Relaxed structures from a DFT study of perovskite BaZrO3 with 1 La for Ba and 1 Li for Ba in 8 formula units; lowest arrangement found, stress-free

They can include metastable forms, forms that only their symmetry keeps from distorting, and reference structures, such as a clean host or a free molecule. Many lattices were held, and may come from another functional. Learned potentials proposed many of the starting structures, and made any amorphous part.

A crystal, started in the perovskite structure (Ba6LaLiZr8O24), loosely relaxed in PBEsol with the lattice free:
{"group": "Pmm2", "cell": {"a": 8.281, "b": 8.285, "c": 8.346}, "sites": [["Ba", "1a", 0, 0, 0.0088], ["Ba", "1a", 0, 0, 0.5086], ["Ba", "1b", 0, 0.5, 0.5155], ["Ba", "1c", 0.5, 0, 0.5068], ["Ba", "1d", 0.5, 0.5, 0.507], ["Ba", "1d", 0.5, 0.5, 0.9989], ["La", "1c", 0.5, 0, 0.9887], ["Li", "1b", 0, 0.5, 0.1336], ["O", "2e", 0.2103, 0, 0.2637], ["O", "2e", 0.2924, 0, 0.7538], ["O", "2f", 0.2342, 0.5, 0.7596], ["O", "2f", 0.2786, 0.5, 0.2432], ["O", "2g", 0, 0.2137, 0.7579], ["O", "2g", 0, 0.2893, 0.2323], ["O", "2h", 0.5, 0.2118, 0.2582], ["O", "2h", 0.5, 0.274, 0.7443], ["O", "4i", 0.2417, 0.2549, 0.5035], ["O", "4i", 0.2812, 0.2191, 0.004], ["Zr", "4i", 0.2484, 0.2517, 0.7583], ["Zr", "4i", 0.2501, 0.2489, 0.2526]]}

A crystal, started in the perovskite structure (Ba6LaLiZr8O24), loosely relaxed in PBEsol with the lattice free:
{"group": "Pm", "cell": {"a": 8.301, "b": 8.285, "c": 8.326, "beta": 90.08}, "sites": [["Ba", "1a", 0.0017, 0, 0.4992], ["Ba", "1a", 0.4916, 0, 0.5017], ["Ba", "1a", 0.4981, 0, 0.9947], ["Ba", "1b", 0.0043, 0.5, 0.9954], ["Ba", "1b", 0.5028, 0.5, 0.4994], ["Ba", "1b", 0.5143, 0.5, 0.9992], ["La", "1a", 0.0072, 0, 0.9774], ["Li", "1b", 0.9627, 0.5, 0.3774], ["O", "1a", 0.2165, 0, 0.2631], ["O", "1a", 0.2646, 0, 0.7433], ["O", "1a", 0.7521, 0, 0.792], ["O", "1a", 0.8096, 0, 0.2135], ["O", "1b", 0.251, 0.5, 0.784], ["O", "1b", 0.2855, 0.5, 0.2245], ["O", "1b", 0.7338, 0.5, 0.2758], ["O", "1b", 0.7593, 0.5, 0.7366], ["O", "2c", 0.003, 0.294, 0.2711], ["O", "2c", 0.0033, 0.2163, 0.7597], ["O", "2c", 0.2255, 0.2173, 0.0034], ["O", "2c", 0.2713, 0.2561, 0.5024], ["O", "2c", 0.5035, 0.2556, 0.7676], ["O", "2c", 0.5043, 0.224, 0.2406], ["O", "2c", 0.7403, 0.2134, 0.5013], ["O", "2c", 0.768, 0.2708, 0.0031], ["Zr", "2c", 0.2483, 0.2523, 0.2515], ["Zr", "2c", 0.2512, 0.253, 0.7474], ["Zr", "2c", 0.7549, 0.2508, 0.746], ["Zr", "2c", 0.7556, 0.2474, 0.2495]]}

A crystal, started in the perovskite structure (Ba6LaLiZr8O24), relaxed in PBEsol with the lattice free:
{"group": "Pm", "cell": {"a": 8.283, "b": 8.28, "c": 8.346, "beta": 90.0}, "sites": [["Ba", "1a", 0.4997, 0, 0.4914], ["Ba", "1a", 0.9996, 0, 0.4987], ["Ba", "1a", 0.9999, 0, 0.0086], ["Ba", "1b", 0.0026, 0.5, 0.4995], ["Ba", "1b", 0.4979, 0.5, 0.498], ["Ba", "1b", 0.5002, 0.5, 0.9988], ["La", "1b", 0.0022, 0.5, 0.0144], ["Li", "1a", 0.536, 0, 0.874], ["O", "1a", 0.2106, 0, 0.7549], ["O", "1a", 0.2634, 0, 0.2537], ["O", "1a", 0.7334, 0, 0.242], ["O", "1a", 0.7718, 0, 0.7739], ["O", "1b", 0.2076, 0.5, 0.2487], ["O", "1b", 0.2875, 0.5, 0.7482], ["O", "1b", 0.7068, 0.5, 0.7399], ["O", "1b", 0.789, 0.5, 0.2591], ["O", "2c", 0.2178, 0.2759, 0.0032], ["O", "2c", 0.2573, 0.2501, 0.5039], ["O", "2c", 0.4992, 0.2854, 0.25], ["O", "2c", 0.4996, 0.2093, 0.7747], ["O", "2c", 0.7419, 0.2398, 0.5042], ["O", "2c", 0.7789, 0.2858, 0.0031], ["O", "2c", 0.9989, 0.291, 0.751], ["O", "2c", 0.9992, 0.2266, 0.2629], ["Zr", "2c", 0.2511, 0.2491, 0.7551], ["Zr", "2c", 0.2513, 0.2482, 0.2488], ["Zr", "2c", 0.7483, 0.2489, 0.2483], ["Zr", "2c", 0.751, 0.2529, 0.7535]]}

A crystal, started in the perovskite structure (Ba6LaLiZr8O24), relaxed in r2SCAN+rVV10 with the lattice free:
{"group": "Pm", "cell": {"a": 8.321, "b": 8.316, "c": 8.363, "beta": 90.0}, "sites": [["Ba", "1a", 0.0021, 0, 0.4997], ["Ba", "1a", 0.4982, 0, 0.5026], ["Ba", "1a", 0.4999, 0, 0.0005], ["Ba", "1b", 0.4993, 0.5, 0.5083], ["Ba", "1b", 0.9996, 0.5, 0.5], ["Ba", "1b", 0.9999, 0.5, 0.9923], ["La", "1a", 0.002, 0, 0.9821], ["Li", "1b", 0.5326, 0.5, 0.1269], ["O", "1a", 0.2145, 0, 0.7492], ["O", "1a", 0.2832, 0, 0.2533], ["O", "1a", 0.7118, 0, 0.2606], ["O", "1a", 0.7823, 0, 0.74], ["O", "1b", 0.2163, 0.5, 0.2437], ["O", "1b", 0.2583, 0.5, 0.7485], ["O", "1b", 0.7386, 0.5, 0.7582], ["O", "1b", 0.7677, 0.5, 0.2264], ["O", "2c", 0.2183, 0.223, 0.9969], ["O", "2c", 0.2579, 0.2519, 0.4962], ["O", "2c", 0.4993, 0.2197, 0.7505], ["O", "2c", 0.4996, 0.2879, 0.2248], ["O", "2c", 0.7417, 0.2607, 0.4958], ["O", "2c", 0.7791, 0.2144, 0.9968], ["O", "2c", 0.9989, 0.2159, 0.2506], ["O", "2c", 0.9993, 0.2664, 0.7382], ["Zr", "2c", 0.2512, 0.2509, 0.2446], ["Zr", "2c", 0.2516, 0.2521, 0.7511], ["Zr", "2c", 0.748, 0.2515, 0.7514], ["Zr", "2c", 0.7507, 0.2475, 0.246]]}

A crystal, started in the perovskite structure (Ba6LaLiZr8O24), relaxed in LDA with the lattice free:
{"group": "Pm", "cell": {"a": 8.218, "b": 8.215, "c": 8.288, "beta": 90.01}, "sites": [["Ba", "1a", 0.0029, 0, 0.5012], ["Ba", "1a", 0.4975, 0, 0.5018], ["Ba", "1a", 0.5002, 0, 0.0009], ["Ba", "1b", 0.4998, 0.5, 0.5086], ["Ba", "1b", 0.9991, 0.5, 0.5021], ["Ba", "1b", 0.9998, 0.5, 0.9907], ["La", "1a", 0.0027, 0, 0.9894], ["Li", "1b", 0.5398, 0.5, 0.1264], ["O", "1a", 0.206, 0, 0.7526], ["O", "1a", 0.2893, 0, 0.2503], ["O", "1a", 0.7041, 0, 0.2598], ["O", "1a", 0.7905, 0, 0.741], ["O", "1b", 0.2066, 0.5, 0.2467], ["O", "1b", 0.2644, 0.5, 0.744], ["O", "1b", 0.7321, 0.5, 0.7577], ["O", "1b", 0.7735, 0.5, 0.2257], ["O", "2c", 0.2177, 0.2252, 0.997], ["O", "2c", 0.2566, 0.2484, 0.496], ["O", "2c", 0.4992, 0.2128, 0.7491], ["O", "2c", 0.4998, 0.2932, 0.226], ["O", "2c", 0.7426, 0.26, 0.4958], ["O", "2c", 0.7785, 0.2138, 0.9971], ["O", "2c", 0.999, 0.2048, 0.2472], ["O", "2c", 0.9992, 0.2753, 0.7368], ["Zr", "2c", 0.2512, 0.2516, 0.7513], ["Zr", "2c", 0.2513, 0.2514, 0.2449], ["Zr", "2c", 0.7482, 0.2507, 0.752], ["Zr", "2c", 0.7511, 0.2469, 0.2467]]}
